Computed values

According to ωB97M-V//ωB97X-D3(BJ), gaseous Fe(chd)(CO)2 (name: dicarbonyl(1,3-cyclohexadiene)iron) (remark: a ground state's spin is unsure) has a 2S+1 (ground state) of 1.